DFT results

| crystal | symmetry | case | theory | result |
|---|---|---|---|---|
| NiBi2 | C2/m | (001) surface, ending in Bi over Bi and Ni | r2SCAN | Bi surface-atom displacement along the outward normal, referenced to the slab center -0.11 Å |
| Ba5Ru2O9(O2) | C2/c | (001)-oriented surface, terminated by half a plane of O over Ba and O | r2SCAN | O surface-atom displacement along the outward normal, referenced to the slab center -0.01 Å |
| RbIn3S5 | P2/m | (101) surface, ending in half a plane of Rb over Rb and S | r2SCAN+rVV10 | Rb surface-atom displacement along the outward normal, referenced to the slab center -0.37 Å |
| Fe3Ni2 | Immm | (011)-oriented surface, terminated by half a plane of Fe over Fe and Ni | r2SCAN | Fe surface-atom displacement along the outward normal, referenced to the slab center -0.16 Å |
| Ca5Pt3 | I4/mcm | (110)-oriented surface, terminated by half a plane of Ca2Pt2 over 2 Ca | r2SCAN | Ca surface-atom displacement along the outward normal, referenced to the slab center -0.04 Å; Pt surface-atom displacement along the outward normal, referenced to the slab center -0.43 Å |
| ordered Ba0.5Sr0.5GaSi | P-3m1 | (10-10)-oriented surface, terminated by Ga (out of GaSi) over Si (out of GaSi) and BaSr | r2SCAN | Ga surface-atom displacement along the outward normal, referenced to the slab center 0.03 Å |
| ordered Sr0.5Ca0.5O | R-3m | (21-34)-oriented surface, terminated by SrCaO2 over SrCaO2 | r2SCAN | O surface-atom displacement along the outward normal, referenced to the slab center -0.13 Å; Sr surface-atom displacement along the outward normal, referenced to the slab center 0.06 Å; Ca surface-atom displacement along the outward normal, referenced to the slab center -0.20 Å |
| BaAu | Pnma | (100)-oriented surface, terminated by Ba over Au | r2SCAN | Ba surface-atom displacement along the outward normal, referenced to the slab center -0.09 Å |
| Bi2SnTe4 | R-3m | (0001) surface, ending in Te over Bi | r2SCAN+rVV10 | Te surface-atom displacement along the outward normal, referenced to the slab center -0.02 Å |
| Sc2MoO6 | P4_2/mnm | (101)-oriented surface, terminated by ScO over O | r2SCAN | Sc surface-atom displacement along the outward normal, referenced to the slab center -0.79 Å; O surface-atom displacement along the outward normal, referenced to the slab center -0.10 Å |
| D8m pentavanadium trisilicide | - | (101)-oriented surface, terminated by V over Si | r2SCAN | V surface-atom displacement along the outward normal, referenced to the slab center -0.41 Å |
| Ba2Ca2BiSbS | I4mm | (110)-oriented surface, terminated by half a plane of Ca over Ba2BiSbS | r2SCAN+rVV10 | Ca surface-atom displacement along the outward normal, referenced to the slab center -0.58 Å |
| Mg2Te3O8 | C2/c | (100)-oriented surface, terminated by half a plane of O over half a plane of Te, half a plane of O and O | r2SCAN | O surface-atom displacement along the outward normal, referenced to the slab center -0.57 Å |
| BaMnAsF | P4/nmm | (101)-oriented surface, terminated by As over MnF | r2SCAN | As surface-atom displacement along the outward normal, referenced to the slab center -0.11 Å |
| SrTm2O4 | Pnma | (100) surface, ending in half a plane of Sr over O, O, Tm2O, O, O, Tm2O, O, O, 2 Sr and O | r2SCAN | Sr surface-atom displacement along the outward normal, referenced to the slab center -0.22 Å |
| SrFe2P2 | I4/mmm | (101)-oriented surface, terminated by P over Fe | r2SCAN | P surface-atom displacement along the outward normal, referenced to the slab center -0.01 Å |